Computed values

[PBEsol ΔSCF on r²SCAN+rVV10 geometries] α-cristobalite SiO2(101) with 4.9 single silanols per nm², N atom (in C6H19BHfN3O2; bonded to 2 C and Hf; one of 3 alike) of the adsorbed product of the step B-O-H* + Hf(NMe2)4 → B-O-Hf(NMe2)3* + HNMe2 (earlier: BCl3 binds at O-H and loses Cl as HCl, then H2O replaces the grafted group's Cl with OH, releasing HCl (twice)), coverage 0.61 per nm² (remark: not checked against measurements; the product may have lower forms): N 1s CLS vs. the N site with one Hf and 2 C as bonded neighbours in gas-phase TDMAHf = -0.02 eV